Calculated properties

| crystal | symmetry | case | method | RPBE energy above the lower-energy polymorph in the attempt's report [meV per atom] |
|---|---|---|---|---|
| CsCl-type IrGa | Pm-3m | compare: structure | RPBE against the same structure relaxed again | 9 |